Computed values

Compound  Case  Theory  Remark  Phononic thermal conductivity kph at 200 K [W/(m K)]  Phononic thermal conductivity kph at 400 K [W/(m K)]  Phononic thermal conductivity kph at 600 K [W/(m K)]
4H-SiC  Na_{Si}, 4H, Si(k) site, neutral charge state, 3 unpaired electrons, defect concentration 1×10²⁰ cm⁻³, directionally averaged  HSE06 (partly with r2SCAN force constants) + T-matrix and Boltzmann transport  the same calculation in r2SCAN missed its lab check; leaves out scattering by the defect's spin or reorientation; the change in the bonds probably reaches beyond the atoms calculated; from a small supercell, whose images affect the defect strongly  294  137  95.0